Computed values

| Formula | System | Theory | N↑ − N↓ in the atom's Voronoi cell [electrons] | PAW-sphere s spin population of the atom [electrons] | Nd↑ − Nd↓ in the atom's PAW sphere [electrons] |
|---|---|---|---|---|---|
| monoclinic HfO2 | W_Hf–V_O center, charge 0, spin 1, on the O site with 4 Hf at a mean 2.20 Å, about C1 symmetry, nucleus: Hf with 7 O at 2.04 to 2.25 Å, 3.4 Å from the atom with the most spin | HSE06 | 0.006 | 0.001 | 0.005 |